| Formula | Symmetry | System | Method | Result | observed |
|---|---|---|---|---|---|
| Ti<sub>6</sub>Al<sub>7</sub> | R-3m, #166 | - | DFT-PBEsol | density of states within about 0.4 eV of the Fermi level 0.651 states/eV per atom | - |
| Ta2W2MoN5 | P-6m2 | - | DFT-HSE06 | density of states within about 0.4 eV of the Fermi level 0.293 states/eV per atom | - |
| Nb<sub>3</sub>WVC<sub>5</sub> | R3m, #160 | neutral niobium-on-vanadium antisite defect (Nb<sub>V</sub>), 40 atoms per supercell | DFT-PBEsol | density of states within about 0.4 eV of the Fermi level 0.417 states/eV per atom | - |
| NiAs-type AuSn | - | gallium-for-gold substitution (Ga<sub>Au</sub>), 25% Ga-doped | DFT-PBEsol | density of states within about 0.4 eV of the Fermi level 0.386 states/eV per atom | - |
| CrMnAs | P4/nmm, #129 | - | optB86b-vdW | density of states within about 0.4 eV of the Fermi level 0.938 states/eV per atom; largest spin moment on one atom 2.609 μB | CrMnAs (Cu2Sb type, P4/nmm): ordered moment 3.14 μB (for Mn, M(II) site, mainly Mn) |
| Ca<sub>3</sub>Ir<sub>4</sub>Ge<sub>4</sub> | I-43m, #217 | neutral germanium-on-iridium antisite defect (Ge<sub>Ir</sub>), 33 atoms per supercell | DFT-r2SCAN | density of states within about 0.4 eV of the Fermi level 0.263 states/eV per atom | - |
| CuO | P4<sub>2</sub>/mmc, #131 | tin-for-copper substitution (Sn<sub>Cu</sub>), 1 out of 16 | DFT-PBEsol | density of states within about 0.4 eV of the Fermi level 0.575 states/eV per atom | - |
| TiNbV<sub>4</sub> | F-43m, #216 | neutral vanadium-on-titanium antisite defect, 24 atoms per supercell | BEEF-vdW | density of states within about 0.4 eV of the Fermi level 1.621 states/eV per atom | - |